First-principles data

1. formation of SiH3* and H* from SiH4* on the Ni/Si-terminated NiSi(111) slab with PF3 preadsorbed at a surface density of 2.6 nm⁻², periodic surface cell of 1.16 square nanometres: r2SCAN+rVV10//rev-vdW-DF2 (remark: the same calculation in rev-vdW-DF2 missed its lab check on clean surfaces' barriers; the clean surface's value is doubtful) change in apparent activation energy relative to the clean surface, both measured from the gas phase 0.06 eV
2. CaMgSi2O6 in non-crystalline form, one triplet O2 molecule, min.-energy site, 1 cell, d(center–nearest atom) = 2.75 Å in pristine glass, min. contact d(O···Mg) = 2.72 Å: PBE0-D3(BJ) on r2SCAN+rVV10 geometries (remark: not checked against measurements; a learned potential made the glass; the search can miss sites where the gas takes an electron or reacts) incorporation energy relative to the isolated gas species (negative if bound) -0.16 eV
3. hydroxylated α-cristobalite SiO2(101) (single silanols, 4.9 OH/nm²), reaction Ta-O-H* + SiH(NMe2)3 → Ta-O-SiH(NMe2)2* + HNMe2 (next cycle's ligand exchange; following O-H* + TaCl5 → O-TaCl4* + HCl and then O-TaCl4* + H2O → O-TaCl3(OH)* + HCl and then O-TaCl3(OH)* + H2O → O-TaCl2(OH)2* + HCl and then O-TaCl2(OH)2* + H2O → O-TaCl(OH)3* + HCl and then O-TaCl(OH)3* + H2O → O-Ta(OH)4* + HCl; the grafted Ta is bonded to one O and one OH of the surface), computational cell spanning 1.63 nm^2: HSE06-D3(BJ)//r2SCAN+rVV10 (remark: not checked against measurements) adsorption energy prior to reaction (negative values indicate binding) -1.32 eV, energy of the separated products relative to the separated reactants -1.08 eV, energy of the separated products relative to the separated reactants for the best site identified -1.26 eV, energy of the adsorbed products relative to the separated reactants, prior to desorption -1.48 eV, desorption energy of the gaseous byproduct 0.41 eV
4. the third transition state in the aqueous cleavage of the Si-O bond of Si(OSi(OH)3)F2-OSi(OH)3 (a cluster model of SiO2) by acid hydrolysis with H3O⁺, 3 further explicit waters, etchant at 1 mol/L, associative path; at this point: H transfer: ωB97M-V/SMD//B3LYP-D4 WBI(Si–O_leaving) 0.37, partial charge on the central Si from IAO population analysis 2.02 e, intrinsic atomic orbital (IAO) charge of the departing oxygen -0.85 e
5. clean (0001) face of Al2O3 in the alpha phase, N atom (bonded to 2 H and C, and to Al of the surface) of intact adsorbed MeNH2, adsorbed at a surface density of 0.73 × 10¹⁴ per cm²: PBEsol ΔSCF on r2SCAN+rVV10 geometries BE(N 1s) relative to E_vac of the surface prior to adsorption (single-line experimental calibration) 406.77 eV
6. a-InGaO (In:Ga = 3:1), In atom (bonded to 5 O; 2.88 Å from the defect) at interstitial H (charge +1; as a hydroxyl; nearest metals In at 2.5 Å, In at 2.7 Å, In at 2.9 Å, In at 3.0 Å and In at 3.1 Å): r2SCAN (remark: not checked against measurements; a learned potential made the glass; without the cell's charged background, about 0.2 eV higher per unit of positive charge; with the core hole its sign may differ) In 1s binding energy shift without final-state effects, relative to the In average in the defect-free film -0.08 eV, initial-state chemical shift of the In 1s XPS binding energy from the same atom's defect-free value 0.03 eV
7. the reaction HCHO* → HCO* + H* on Mo(110) precovered with 2.7 CH2CHCH2 per nm², 1.12 nm² cell: harmonic transition-state theory on r2SCAN+rVV10//rev-vdW-DF2 (remark: the same calculation in rev-vdW-DF2 missed its lab check on clean surfaces' barriers; any barrier to entering the layer is left out) log₁₀ of the reaction probability per gas-surface collision at 300 °C, without blocking by the layer 0.0
8. TiAl [P4/mmm], L1₀, constant hydrostatic pressure of −2 GPa, tensile loading along [001], remaining stress components relaxed, stress and strain relative to the hydrostatically stretched reference: r2SCAN H(ε = 1%) − H(ε = 0) in tension 0.7 meV/atom, H(ε = 2.5%) − H(ε = 0) in tension 4.1 meV/atom
9. H loss from Si3H8* to give SiH3SiHSiH3* and H* on the Si-terminated (111) facet of NiSi2 already carrying 15.6 Ni adatoms per nm², periodic surface cell of 1.15 square nanometres: optB88-vdW//rev-vdW-DF2 (remark: not checked against measurements; an adsorbate has partly split; it may split as it lands; the surface itself rearranges; an adsorbed state may be short-lived) energy of reaction with all species adsorbed separately 0.66 eV
10. 4H-SiC [P63mc], defect pair of an As dopant on a Si site and a H interstitial (As_{Si}–H_{i}), cubic-like Si lattice site (k), N↑ − N↓ = 1 at charge +1 and 0 at charge 0 (moments in μB), local-minimum but not lowest-energy structure at charge 0: r2SCAN (remark: one charge is never the lowest (negative U); such energies were too low in their lab check) vertical emission energy for radiative electron capture at charge state +1 1.03 eV, vertical absorption energy for exciting an electron from the defect at charge 0 to the conduction band 2.19 eV, E_em^vert (h⁺ capture, initial q = 0) 0.42 eV, E_abs for hole photoemission to the valence band from q = +1 (vertical) 1.58 eV
11. aqueous-phase HF2⁻ attack cleaving the B–O linkage of a B(OH)2-OSi(OH)3 cluster representing borosilicate glass, with 6 extra explicit water molecules and 1 M etchant, via an associative route: r2SCAN-D4/SMD//B3LYP-D4 (remark: this method missed its lab check; in ωB97M-V/SMD it lies below a neighboring minimum, so is no barrier from that side) ΔG‡(TS2, H transfer) measured from the separated reactants at 25 °C 6.9 kJ mol⁻¹
12. Mn at the coincidence interface of Rh(111) with N-terminated wurtzite AlN(000-1), one solute atom per 0.75 nm², matched at 4:3 surface cells, rotated by 30°, AlN strained by -0.1% and -0.1%: r2SCAN (remark: this method missed its lab check; an idealized interface, with no sites tried inside the AlN) free-surface minus interface segregation energy per solute atom (Rice-Wang, negative = embrittling), with the solute on the Rh fracture surface 0.29 eV, Δ(2γ_int), solute on the Rh fracture surface 0.06 J/m^2
13. substitutionally doped 2H-MoTe2 (P63/mmc, Nb on Mo, site fraction 12.5%, N_Nb = 1.6×10²¹ cm⁻³), layered bulk, neutral dopants in a periodic supercell, undoped r2SCAN+rVV10 lattice parameters, without SOC: TASK on r2SCAN+rVV10 geometries (remark: not checked against measurements) exchange splitting of the valence band maximum (minority minus majority spin) 0.067 eV
14. solid Ru(C7H9O2)3 (C7H9O2 has SMILES CC(=O)C1=C([O-])CCC1), P21/c molecular solid, 4 f.u. in each primitive cell, hypothetical packing borrowed from the analogous aluminum compound: r2SCAN+rVV10//rev-vdW-DF2 (remark: the same calculation in rev-vdW-DF2 missed its lab check on differences between like compounds) vibrationless sublimation energy Δ_subE at 0 K 198.5 kJ mol⁻¹, latent heat of sublimation at 298 K, estimated by subtracting 2RT from the static energy 193.5 kJ mol⁻¹
15. Si2CN4 [Aea2], Er dopant on a Si site (Er_{Si}): r2SCAN with HSE06 band edges + a polaron self-interaction correction (remark: this method missed its lab check on levels) zero-phonon energy for electron capture at a centre of charge 0 4.35 eV, E_rel (e⁻ capture at q = 0) 0.65 eV, mean phonon energy E_ph for capture of an electron by the 0 charge state 85 meV, lower-bound Huang-Rhys factor for capture of an electron by the defect with charge 0 7.7, classical barrier for electron capture by multiphonon emission at a center of charge 0 5.28 eV, FWHM at room temperature of the luminescence from electron capture by a centre of charge 0 0.57 eV
16. monoclinic ZrO2 [P21/c], Si on Zr's site next to Si on Zr's site, charge +1, spin 1/2, about C1 symmetry, nucleus: Zr with 7 O at 2.04 to 2.37 Å, 2.16 Å from the atom with the most spin: r2SCAN on HSE06 geometries ⁹¹Zr quadrupole coupling constant C_Q 29.4 MHz, spin-up minus spin-down electron count in the atom's Voronoi cell -0.006 electrons
17. V2N [P-31m], Sb dopant on a vanadium site (Sb_{V}), rich limits from the elemental reference phases or the onset of spontaneous vacancy formation, neglecting secondary compound phases: RPBE on r2SCAN geometries (remark: not checked against measurements) defect formation energy of dissolved Sb, V-rich chemical potentials, bulk Sb reference 4.83 eV, defect formation energy of dissolved Sb, N-rich chemical potentials, bulk Sb reference 3.56 eV
18. bare Rh(111), band of the antisymmetric C-H stretch of CH3 bonded to three Rh (2 modes per cell) at the reacting site after the step InMe3 → InMe2* + Me*, 1.0 nm² cell: PBEsol (remark: such values missed their lab check in r2SCAN+rVV10; the product may have lower forms) harmonic vibrational frequency (intensity-weighted average) 2682 cm⁻¹
19. a-GaZnO (Ga:Zn = 1:5), Zn atom (bonded to 4 O; 3.88 Å from the defect) at an O vacancy holding one H (charge +1; as H on metal; the missing O was bonded to 1 Ga and 2 Zn; nearest metals Ga at 1.7 Å, Zn at 1.9 Å, Zn at 2.1 Å, Ga at 3.2 Å and Zn at 3.2 Å): r2SCAN (remark: not checked against measurements; a learned potential made the glass; without the cell's charged background, about 0.2 eV higher per unit of positive charge; with the core hole its sign may differ) Zn 1s binding energy shift without final-state effects, relative to the Zn average in the defect-free film -0.30 eV, initial-state chemical shift of the Zn 1s XPS binding energy from the same atom's defect-free value -0.13 eV
20. amorphous organosilicate dielectric (SiCOH) containing one -CH3 group per silicon atom (simulated as Si22C22O33H66), one Cl2 molecule, single-cell bottleneck, center-to-nearest-atom distance 1.17 Å in the pristine glass, closest approach 2.51 Å between Cl and H: rev-vdW-DF2 on r2SCAN+rVV10 geometries (remark: not checked against measurements; the glass is a bond-switching model; for the intact gas, which may also react with the glass; one of the path's saddles is unconfirmed, so the barrier may be too low; the top is approximate, as no saddle converged) E_TS − E_gas for permeation (TS: highest point of the easiest path through the glass, gas: free-gas reference state) 0.51 eV, E_a for diffusion (highest transition state on the easiest route through the glass vs. the most stable site) 1.00 eV
21. 12.5% Ce-substituted polar orthorhombic ZrO2 (Pca21) with layer-by-layer dopant filling of adjacent cation planes normal to a, relaxed lattice, Zr28Ce4O64 simulation cell: r2SCAN (remark: not checked against measurements) ⟨ε_∞⟩ 5.29
22. non-crystalline InGaZnO4 bearing 6.9 surface OH groups per nm², reaction O-H* + Si2H6 → O-SiH3* + SiH4 (first ligand exchange), computational cell spanning 1.16 nm^2: HSE06-D3(BJ)//r2SCAN+rVV10 (remark: not checked against measurements; one patch of a glass that a learned potential made) adsorption energy prior to reaction (negative values indicate binding) -0.63 eV, energy of the separated products relative to the separated reactants -1.06 eV, energy of the separated products relative to the separated reactants for the best site identified -1.17 eV, energy of the adsorbed products relative to the separated reactants, prior to desorption -1.49 eV, desorption energy of the gaseous byproduct 0.43 eV
23. B1 MgO, Cd dopant on a Mg site (Cd_{Mg}), charge 0, atom: Mg with 6 O at 2.01 to 2.11 Å, 4.2 Å from the defect: PBEsol ΔSCF on r2SCAN geometries (remark: such values missed their lab check, which had only other elements; the frozen core may make Mg's shifts 10 to 20% too large) ΔBE(Mg 2p) vs. defect-free bulk -0.16 eV
24. Ge(100)-(2×1), with one Cl on each dimer atom, Ru atom (in O4Ru; bonded to 4 O) of reacted RuO4 (inserted into a surface bond), coverage 0.78 per nm²: PBEsol ΔSCF on r2SCAN+rVV10 geometries (remark: not checked against measurements; other products may be lower; less sure, as electrons probably drifted into a level that the hole pulls down; less sure for a transition metal in a compound) XPS chemical shift of Ru 3d5/2 vs. Ru bonded to 4 O in RuO4(g) -7.01 eV
25. C-type Y2O3, Cu dopant on an Y site (Cu_{Y}), defect charge 0, spin quantum number 1, Y lattice site coordinated to 6 O, ⟨d⟩ = 2.28 Å, point symmetry approx. S6: HSE06 total spin population on the Cu atoms 0.98 electrons, total spin population on the O atoms 1.01 electrons, total spin population on the Y atoms 0.01 electrons
26. P6_3mc ZnO with a substitutional Ti_Zn concentration of 5.9×10²⁰ cm⁻³ (1.39% of Zn sites), periodic dopants in charge state q = 0, undoped lattice parameters from r2SCAN, w/o SOC: LAK on r2SCAN geometries (remark: not checked against measurements; the Fermi level is uncertain) Fermi level position above the CBM 1.154 eV
27. amorphous phase of In-Ga-Zn-O with 1:1:2 cation stoichiometry, Zn atom (bonded to 4 O; 3.50 Å from the defect) at an O vacancy holding one H (charge +1; as H on metal; the missing O was bonded to 2 In and 2 Zn; nearest metals Zn at 1.7 Å, In at 2.2 Å, In at 2.5 Å, Zn at 2.7 Å and Ga at 3.2 Å): r2SCAN (remark: not checked against measurements; a learned potential made the glass; without the cell's charged background, about 0.2 eV higher per unit of positive charge; with the core hole its sign may differ) Zn 1s binding energy shift without final-state effects, relative to the Zn average in the defect-free film 0.06 eV, initial-state chemical shift of the Zn 1s XPS binding energy from the same atom's defect-free value 0.13 eV
28. Si2N2O, recoiling N atom, Si2N2O-type structure (a > b > c), 3 Si neighbours, 200 atoms, 0 K, knock-on launched ≈3° from [010], 26° off the nearest bonded-neighbour direction, 0.6 Å impact parameter with the N atom 2.8 Å ahead, single 27.1 eV recoil: r2SCAN (remark: not checked against measurements) maximum potential energy along the trajectory relative to the perfect crystal 20.74 eV
29. AlP (space group F-43m) doped with 7.6×10²⁰ cm⁻³ Si occupying 3.12% of the Al sublattice, periodic dopants in charge state q = 0, undoped lattice parameters from r2SCAN, w/o SOC: r2SCAN (remark: the same calculation in HSE06 missed its lab check) optical effective mass for the same electron doping modeled by a rigid Fermi-level shift in the undoped host 0.422 m_e, unscreened plasma energy of the undoped host in the rigid-band approximation at the same electron concentration 1.58 eV
30. fluorinated w-ZnO(10-10), 11.9 F nm⁻², Cl atom (in Cl3Zr; bonded to Zr) of reacted ZrCl4 (split into Cl3F2Zr (with F2 from the slab, on O and Zn) and Cl (on Zn)), adsorbed at a surface density of 0.75 × 10¹⁴ per cm²: PBEsol ΔSCF on r2SCAN+rVV10 geometries (remark: not checked against measurements; the surface is metastable, as it has a lower form; other products may be lower) Cl 2p3/2 XPS chemical shift referenced to the Cl atom bonded to Zr in the free ZrCl4 molecule -0.94 eV
31. tetragonal (P42/nmc) HfO2 with La on 6.25% of the cation sites and P on 6.25% of the cation sites, stress-free, one quasi-random Hf28La2P2O64 cell: r2SCAN (remark: not checked against measurements; the tetragonal cell is distorted, and is tetragonal only on average; the cell is held, and may deform if free) ⟨ε_∞⟩ 4.57
32. SiO2 on Si0.5Ge0.5(001) strained to Si, Si atom (bonded to 2 Si at 2.33 to 2.34 Å and 1 Ge at 2.38 Å; 0.0 Å from the defect's centre; 0.7 Å into the Si0.5Ge0.5 from the interface) at a Si dangling bond (backed by two Si and one Ge, a model of the Pb1 centre) (charge -1; 0.7 Å into the Si0.5Ge0.5 from the interface) in a stack: PBEsol ΔSCF on HSE06 geometries (remark: atoms' shifts narrowly missed their lab check; one small model of the interface; the alloy is an ordered stand-in; the frozen core made Si's shifts 12% too large in test molecules) Si 2p binding energy shift with respect to the same atom without the defect -1.29 eV, initial-state component of the Si 2p CLS vs. the same atom in the defect-free cell -1.05 eV, core-hole screening contribution to the Si 2p shift with respect to the same atom in the absence of the defect -0.24 eV